DFT results

[PBEsol] hexagonal Ni3MgSi2 in No. 194: ρ_calc = 5.84 g/cm³, formation energy with respect to competing phases = 23 meV per atom, density of states at the Fermi energy = 0.41 per eV per atom
[r2SCAN] rhombohedral Bi6SbO12 in No. 148: ρ_calc = 8.98 g/cm³, formation energy with respect to competing phases = 56 meV per atom, cohesive energy per atom = 3.93 eV/atom, density of states at the Fermi energy = 0.49 per eV per atom
[PBEsol] GdZnGaGe2 in P3m1: ρ_calc = 7.18 g/cm³, formation energy with respect to competing phases = 50 meV per atom, density of states at the Fermi energy = 0.13 per eV per atom
[r2SCAN] hexagonal AlCr4GeC2 in No. 187: ρ_calc = 6.06 g/cm³, formation energy with respect to competing phases = 12 meV per atom, density of states at the Fermi energy = 0.47 per eV per atom